Simulation summary

r2SCAN+rVV10 predicts that Ba2MnSO6 [P4/mmm] (remark: not the ground state) has a calculated bandgap of 0.00 eV.

GGA-PBEsol predicts that ordered In0.625Ga0.125Al0.25Sb [Cm] ((001) in-plane biaxial strain of +2%) has a DOS near EF (about ±0.4 eV) of 0.395 states/eV per atom and an average in-plane stress (tensile positive) of 1.149 GPa.

GGA-PBEsol predicts that ordered Hf0.5Ti0.5Au4Zn3 [Cmmm] (-1.2% uniaxial deformation along [100]) has a volume of 15.9 Å³ per atom.

WC gives Pt3Cu4 [R3m] ((10-10) in-plane biaxial strain of +3%) a DOS near EF (about ±0.2 eV) of 0.528 states/eV per atom.

GW (G₀W₀@PBE) gives TaNbO5 [Pm] a calculated bandgap of 2.97 eV.

PET-MAD-S 1.6 (machine-learned potential) predicts that SnC14Si [R3m] has a lowest optical phonon frequency at Γ (imaginary shown as negative) of 37.00 cm^-1.

MACE-MPA-0 (machine-learned potential) predicts that La4CuO7 [C2/m] (under uniaxial strain of +1.6% in the [100] direction, other dimensions fixed) has an E_strained − E_unstrained of 2.449 meV/atom and a longitudinal stress in uniaxial tension (+) or compression (−) of 3.115 GPa.

r2SCAN meta-GGA gives Zr2NbSi2 [P4/mbm] (-2.4% uniaxial deformation along [110]) a DOS near EF (about ±0.2 eV) of 0.387 states/eV per atom, an E_strained − E_unstrained of 8.970 meV/atom and a longitudinal stress in uniaxial tension (+) or compression (−) of -6.624 GPa.

GGA-PBEsol predicts that CuIn5 [Cmmm] (with the lattice vectors of AgIn5) has a DOS near EF (about ±0.2 eV) of 0.433 states/eV per atom.

MN15 predicts that CaBi2O6 [P-31m] has a calculated bandgap of 4.42 eV.

r2SCAN meta-GGA predicts that 3R-CuAlO2 has a calculated Eg (direct) of 2.891 eV.

r2SCAN meta-GGA gives RhSn2 [Cmce] (+2% biaxial strain in the (010) plane) a maximum distance from Rh to its first-shell neighbors of 2.958 angstrom and a perpendicular strain ε⊥ along the (010) normal of -1.569 %.

TM gives In3GaP3Sb [Cm] (-1.5% uniaxial strain along [010]) a calculated bandgap of 0.00 eV.

GAM predicts that Co3CuTi2 [P3m1] (under 4.5 GPa) (remark: doubtful) has a volume of 12.9 Å³ per atom.

RPA@r2SCAN gives ordered Hf0.5Zr0.5SiC2 [P3m1] a formation energy from the elements of -0.12 eV per atom.

PET-OMAD-S (machine-learned potential) gives HfGeSi2O8 [P3] ((0001) in-plane biaxial strain of +0.8%) a volume of 19.0 Å³ per atom.

GGA-PBEsol predicts that Li2CdGeS3Se [Cm] has a Voigt–Reuss–Hill shear modulus of 16.82 GPa, a Hill Young's modulus EH of 44.49 GPa, a Poisson's ratio (Hill) of 0.323, an aggregate compressional wave velocity VP of 4.219 km s⁻¹ and an aggregate shear-wave velocity VS of 2.158 km s⁻¹.

As measured, unstrained Fe0.7Ni0.3 (alloy) has a saturation moment per atom of 2.272 μB (2 K, mean moment, mainly bcc with minor fcc before annealing). HISS predicts that Fe7Ni3 [C2/m] (+1% uniaxial strain along [001]) has a magnetic moment per atom of 2.26 μB per atom.

GGA-PBEsol gives ZnN6 [C2] ((001) in-plane biaxial strain of -2%) a volume of 13.7 Å³ per atom.

r2SCAN meta-GGA gives VPd5Te [P4/mmm] a volume of 17.0 Å³ per atom.

GGA-PBEsol gives ordered Sn3.5Ge2.5Pb [Cm] a DOS near EF (about ±0.4 eV) of 0.125 states/eV per atom.

AM05 gives ordered Mg1.5Zn0.5AlPN4 [P1] (remark: doubtful) a directional harmonic mean hole mass ⟨1/mh*⟩⁻¹ of 1.332 m_e.

GGA-PBEsol gives SrBaHfVO6 [F-43m] (alternating spin-up and spin-down (111) planes) a density of 7.197 g/cm³ and an average nearest-neighbour interatomic distance of 2.119 angstrom.

HSE06+D3(BJ) gives C12H16CdN2O8 [C2/m] (under 6 GPa) a calculated bandgap of 4.35 eV.